DFT results

Within r²SCAN, SrPdAuGa2 [I-4m2] is found to have a N(EF) of 0.40 per eV per atom.
La2MnC2 [C2/m, #12] was studied in r²SCAN, where its shortest Mn–C bond length equals 1.82 Å and its shortest La–C bond length equals 2.51 Å.
Within r²SCAN, LiLa2VO6 [P-1] is found to have an energy spacing of the two uppermost valence bands of 0.02 eV.
Within r²SCAN, Sc2PtAg [P4/mmm, #123] is found to have a Vzz(Sc) of 0.14 ×10²¹ V/m², a Sc quadrupolar asymmetry parameter ηQ of 0.00, a modulus of the scandium nuclear quadrupole coupling e²Qq/h of 0.728 MHz, a highest Sc NQR frequency of 0.156 MHz, a Vzz(Ag) of 1.14 ×10²¹ V/m² and an Ag quadrupolar asymmetry parameter ηQ of 0.00.
ZnGaVO4 [C2/m, #12] was studied in r²SCAN+U, where its first-order pressure coefficient of the electronic gap equals 1.3 meV/GPa, its calculated dE_g/d ln V equals -0.25 eV, its volume dependence of the magnetic moment, ∂ln m/∂ln V equals 0.16 and its modulus of hydrostatic compression equals 191 GPa.
CaInGa3 [Pmn2_1, #31] was studied in r²SCAN, where its volume-normalised absorption cross-section of a small spherical particle in water over 400–700 nm equals 10 μm²/μm³ and its volume-normalised absorption cross-section of a small spherical particle in water over 700–1350 nm equals 3.0 μm²/μm³.
Within r²SCAN + spin-orbit coupling, C22H20CdN6O10 [P-1, #2] is found to have an energy separation of the spin-split valence bands of 0.00 meV, a linear spin-splitting coefficient for holes of 0.00 eV Å, a magnitude of the conduction-band spin splitting of 0.00 meV and a conduction band spin splitting parameter αc of 0.00 eV Å.
Ce3HfO7 [Cmcm, #63] was studied in r²SCAN+U, where its net spin moment equals 0.18 Bohr magnetons per atom.